Mg₂ZnAs₂ (P3m1, #156) | HSE06 with spin-orbit coupling where it matters, averaged at 300 K, over all directions | avg. m_h* at the HSE06 level: 0.44 m₀
ordered Bi₂Te₂.₅S₀.₅ (R3̄m, #166) | r2SCAN+rVV10 | heat of formation: -0.3 eV/atom
La₃Ag₃Sb₄ (I4̄3d, #220) | hybrid DFT (HSE06) | calculated E_g: 0.8 eV
Rb₂Hg₃Br₈ (C2/m, #12) | r2SCAN+rVV10 | calculated E_g: 2.7 eV
Cu₂MgO₃ (Pmmn, #59) | r2SCAN+rVV10 | heat of formation: -1.5 eV/atom
W₈Cr (I4/mmm, #139), dilute Ru impurity | DFT (r2SCAN) | solution energy of Ru: 0.31 eV | ΔH_sol(Ru) at saturation: 0.38 eV | volume change per Ru solute atom: 2.0 Å^3
CuSi₂Sb₃ (101) (Cc, #9) | DFT (r2SCAN) | surface formation energy: 0.6 J/m²
OsMo₇Se₁₆ (P1, #1) | r2SCAN+rVV10 | mass density: 7.10 g/cm³ | energy relative to competing phases: 70 meV/atom | crystal binding energy relative to isolated atoms: 4.54 eV/atom
Ta₄Fe₂N (Fd3̄m, #227), neutral point defect v_N, in the nitrogen-rich limit | DFT (r2SCAN) | formation energy: 4.2 eV
skippenite (Bi2TeSe2) (R-3m) | r2SCAN+rVV10 | mass density: 7.55 g/cm³ | energy relative to competing phases: 41 meV/atom | crystal binding energy relative to isolated atoms: 2.95 eV/atom; vs measured: density 7.94 g/cm³ (tetradymite structure, from X-ray cell)
AgGaOS (P21/c) | hybrid DFT (HSE06) | calculated E_g: 1.9 eV
Cs2TeO4 (Pnma), (001) surface | band alignment in G0W0 (on r2SCAN's bands) | G0W0 ionization potential: 7.52 eV | electron affinity from one-shot GW: 1.15 eV
Sc₂Ta₃Ge₄ (010) (Pnma, #62) | DFT (r2SCAN) (remark: on (010), O next to Sc and Ta, H to Ge and Ta) | activation barrier E_a for H₂O(ads) dissociation calculated with the r2SCAN functional: 0.27 eV | r2SCAN transition-state energy for H₂O dissociation: -0.831 eV | DFT-r2SCAN energy of side-by-side H₂O dissociation products: -2.05 eV
Ba₆SrZr(BO₃)₆ (R3̄, #148) | r2SCAN+rVV10 | magnetic moment per atom: 0.0 μ_B/atom
stibnite Sb₂S₃ (001), slab: large | the study of adsorption in HSE06 (starting from r2SCAN+rVV10's structures) | energy of adsorption of CO from the Heyd–Scuseria–Ernzerhof (HSE06) functional: -0.05 eV
GaSeCl (Pnnm), (010) surface | r2SCAN+rVV10 | surface formation energy: 0.1 J/m²
BaMg₂Cl₆ (P3̄1m, #162) | r2SCAN+rVV10 | mass density: 2.74 g/cm³ | energy relative to competing phases: 35 meV/atom | crystal binding energy relative to isolated atoms: 3.99 eV/atom
YSi3 (I4/mmm), interstitial S | DFT (r2SCAN) | ΔV on adding one S atom: 25.0 Å^3 | change in total magnetic moment of the cell on adding one S atom: 0.00 μ_B
Ba3P2O6 (R-3m) | DFT (r2SCAN) | mass density: 5.01 g/cm³ | crystal binding energy relative to isolated atoms: 5.52 eV/atom
HfO₂ (010) (Pbcn, #60) | DFT (r2SCAN) | ionization potential (semilocal DFT): 7.63 eV | semilocal EA: 2.33 eV; vs measured: HfO2 (phase not stated): electron affinity 2.7 eV
CdAl₂Br₈ (Pc, #7) | r2SCAN+rVV10 | shear modulus: 8 GPa | elastic modulus (E): 19 GPa
Ag₂HgSiSe₃S (Cm, #8) | hybrid DFT (HSE06) | magnetic moment per atom: 0.0 μ_B/atom
NaNi₂In₉ (P6/mmm, #191) | r2SCAN+rVV10 | magnetic moment per atom: 0.0 μ_B/atom
La₃PbO (Pm3̄m, #221) | r2SCAN+rVV10 | shear modulus: 38 GPa | elastic modulus (E): 97 GPa